Computed values

At the r²SCAN level, AgRuO3 [R-3] shows a mass density of 6.72 g/cc, a signed distance to the hull of all other phases (positive above) of -18 meV per atom and an atomization energy per atom of 4.34 eV per atom.
According to r²SCAN, NaCuFe<sub>4</sub>O<sub>8</sub> [No. 160] has a mean atomic volume of 10.9 Å³/atom.